With BLYP, we obtain for Bi$_2$O$_3$ in P$\bar{3}$m1, trigonal a shear modulus (Hill average) of 29.30 GPa, a Young's modulus (Hill average) of 80.74 GPa, an elastic constant C11 of 166.9 GPa, an elastic constant C12 of 99.49 GPa, an elastic constant C13 of 83.00 GPa and an elastic constant C33 of 136.9 GPa. When Bi2O3 (β (tetragonal)) is measured, the Young's modulus is 90 GPa (490 nm film on fused quartz, (021) oriented, nanoindentation). Calculations on A15 Ti$_3$Au with r2SCAN yield an energy of formation of -0.40 eV/atom. Calculations on NiCu3 in I4/mmm with v2-sregTM yield a density of states within about 0.4 eV of the Fermi level of 0.494 states/eV per atom. With r2SCAN, we obtain for AgCuAuInBi$_2$ in Pm, monoclinic (2 + 2 superlattice) a density of 10.48 g/cm³, a mean distance to the nearest neighbour of 2.794 Å, a lattice constant a of 6.588 Å, a lattice constant b of 4.633 Å, a lattice constant c of 9.358 Å and a β of the conventional cell of 90.37 °. With SCAN, we obtain for MgSnSbAs in Cc, monoclinic a mean electron mass of 0.06 m_e. Calculations on MgZr$_2$ in R$\bar{3}$m, rhombohedral with HSE03 yield a calculated band gap of 0.00 eV. Calculations on ReTe$_2$ in P6$_3$/mmc, hexagonal with HSE06 yield a calculated band gap of 0.00 eV. Calculations on Ag$_3$Sn in Imm2, orthorhombic with PBEsol yield a calculated band gap of 0.00 eV. Measurements on Ag3Sn (Pmmn) find a band gap of 0 eV (a metal, no gap). With BLYP, we obtain for Ca2GeSiN4 in I-4 a mean electron mass of 0.37 m_e. With SCAN, we obtain for KGaS2 in C2 a calculated band gap of 3.56 eV. With MACE-MPA-0 (machine-learned potential), we obtain for Co$_4$Ni in Immm, orthorhombic an energy of formation of 0.01 eV/atom. With r2SCAN, we obtain for Hf$_2$InC in R$\bar{3}$m, rhombohedral an energy of formation of -0.82 eV/atom. Calculations on Zr$_4$CoRh in P4/nmm, tetragonal (2 + 2 superlattice) with PBEsol yield a density of states within about 0.4 eV of the Fermi level of 0.964 states/eV per atom, a spin polarisation near the Fermi level of -4.68 % and a largest spin moment on one atom of 0.483 μB. Calculations on ScGaNb$_2$O$_8$ in P$\bar{1}$, triclinic (2 + 2 superlattice) with MACE-MPA-0 (machine-learned potential) yield a shear modulus (Hill average) of 59.92 GPa, a Young's modulus (Hill average) of 160.3 GPa, a Poisson's ratio (Hill average) of 0.337, a longitudinal speed of sound in a polycrystal of 6.911 km/s, a transverse speed of sound in a polycrystal of 3.424 km/s and an elastic Debye temperature of 505.4 K. Calculations on LaZrCo$_2$Si$_2$ in P$\bar{3}$m1, trigonal with MACE-MPA-0 (machine-learned potential) yield a bulk modulus of 116 GPa. Calculations on Ge2BiAsSe2 in P21/m (2 + 2 superlattice) with rev-vdW-DF2 yield a volume of 27.0 Å³/atom. Calculations on NiPt2Zn in P4/mmm with r2SCAN+SOC yield a calculated band gap of 0.00 eV. Calculations on Ca$_6$SnGeO$_2$ in P4/mmm, tetragonal (1 + 1 superlattice) with HSE06 yield a density of 3.530 g/cm³, a mean distance to the nearest neighbour of 2.585 Å, a lattice constant a of 6.759 Å, a lattice constant c of 4.775 Å, a mean distance from Sn to its 12 nearest neighbours of 3.394 Å and a mean distance from Ge to its 12 nearest neighbours of 3.363 Å. Calculations on TiAlRu in Pmma, orthorhombic (2 + 2 superlattice) with PBEsol yield a density of 6.583 g/cm³, a mean distance to the nearest neighbour of 2.587 Å, a lattice constant a of 12.11 Å, a lattice constant b of 3.843 Å, a lattice constant c of 7.626 Å and a mean distance from Al to its 12 nearest neighbours of 2.801 Å. With r2SCAN, we obtain for Cu3Ni3C2 in R-3 (2 + 2 superlattice) a density of 7.901 g/cm³, a mean distance to the nearest neighbour of 1.879 Å, a lattice constant a of 4.663 Å, a lattice constant c of 26.17 Å, a mean distance from Ni to its 2 nearest neighbours of 1.852 Å and a mean distance from Cu to its 2 nearest neighbours of 1.967 Å. With PET-OMAD-S (machine-learned potential), we obtain for Rb$_2$InGaAs$_2$H$_2$ in P3m1, trigonal (1 + 1 superlattice) an elastic Debye temperature of 231.1 K. Calculations on ZrCuGeP in P4/nmm with r2SCAN yield an energy of formation of -0.76 eV/atom. Calculations on NbMoS4 in R-3m (1 + 1 superlattice) with r2SCAN yield a calculated band gap of 0.00 eV. With rSCAN, we obtain for Ta$_6$AgAu in P4/mmm, tetragonal (1 + 1 superlattice) a calculated band gap of 0.00 eV.